- SF<sub>4</sub> adsorbate on the (0001) surface of α-quartz SiO<sub>2</sub> with a geminal silanol coverage of 9.7 per nm², not dissociated, surface concentration 0.70E14 cm-2: r2SCAN+rVV10 (remark: this method missed its lab check) energy of adsorption, negative when adsorption is favorable -0.36 eV